zinc-blende InP (space group F-43m) | G0W0@r²SCAN (with r²SCAN's spin-orbit coupling added) | calculated direct QP gap minus fundamental QP gap (G_0W_0, SOC included): 0.00 eV
monoclinic zinc molybdenum oxide (space group P2/c) | G0W0@r²SCAN (with r²SCAN's spin-orbit coupling added) | calculated direct QP gap minus fundamental QP gap (G_0W_0, SOC included): 0.00 eV
trigonal AgRhS₂ (space group P3m1) | G0W0@r²SCAN (with r²SCAN's spin-orbit coupling added) | calculated direct QP gap minus fundamental QP gap (G_0W_0, SOC included): 0.23 eV
orthorhombic Ti₃SnO₈ (space group Immm) | G0W0@r²SCAN (with r²SCAN's spin-orbit coupling added) | calculated direct QP gap minus fundamental QP gap (G_0W_0, SOC included): 0.00 eV